Computed values

tetragonal Pd4CaSi2 in P42/mnm, No. 136 by r²SCAN -> temperature coefficient of resistivity at 300 K 0.37 % per K, volume resistivity at 77 K 3.4 μΩ cm, resistivity of a 8 nm nanowire along the most favorable of the three axes at 300 K 26 μΩ cm, electronic mean free path λ at T = 300 K weighted by contribution to the current 6.3 nm, Drude scattering time τ at 300 K 10 fs, Wiedemann–Franz electronic thermal conductivity at 300 K 33 W/mK
tetragonal InRh4MgSc2 in P4/mmm, No. 123 by r²SCAN -> temperature coefficient of resistivity at 300 K 0.37 % per K, volume resistivity at 77 K 1.1 μΩ cm, resistivity of a 8 nm nanowire along the most favorable of the three axes at 300 K 23 μΩ cm, electronic mean free path λ at T = 300 K weighted by contribution to the current 24 nm, Drude scattering time τ at 300 K 34 fs, Wiedemann–Franz electronic thermal conductivity at 300 K 95 W/mK